Computed values

Calculations on fluor-topaz (Al$_{2}$SiO$_{4}$F$_{2}$) (evaluated at temperature T = 300 K) with r2SCAN yield a frequency below which phonons contribute 50% of κ$_{L}$ in 100 nm grains of 149 cm^-1 and a frequency below which phonons contribute 90% of κ$_{L}$ in 100 nm grains of 374 cm^-1. Calculations on p-type conduction in Nb$_{2}$NiRuSn$_{2}$ [I$\bar{4}$2d, tetragonal] with r2SCAN with spin–orbit coupling (remark: The undoped crystal's own electrons and holes change the coefficient by 10 μV/K or more up to 10¹⁹ per cm³ at 600 K and up to 10²⁰ at 900 K, and the second set's often at heavier doping and lower temperature too. Those values, of which some even have their sign reversed, hang on the gap, and on giving electrons and holes the same relaxation time. HSE06 gives these bands a gap of 0.58 eV) yield a Seebeck coefficient S at T = 900 K and doping concentration 1e+18 cm⁻³ of -38 μV K⁻¹, a Seebeck coefficient S at T = 900 K and doping concentration 1e+19 cm⁻³ of 58 μV K⁻¹, a Seebeck coefficient S at T = 900 K and doping concentration 1e+20 cm⁻³ of 287 μV K⁻¹ and a Seebeck coefficient S at T = 900 K and doping concentration 1e+21 cm⁻³ of 192 μV K⁻¹. Calculations on Ruddlesden–Popper Sr$_{3}$Ti$_{2}$O$_{7}$ (evaluated at temperature T = 300 K) with r2SCAN yield a frequency at 50% cumulative lattice thermal conductivity of 153 cm^-1 and a frequency at 90% cumulative lattice thermal conductivity of 368 cm^-1. With r2SCAN+U, we obtain for Ce$_{2}$NCl$_{3}$ [Ibam, orthorhombic] a formation energy relative to the convex hull of 0.0 meV/atom and a calculated density of 4.60 g/cm3.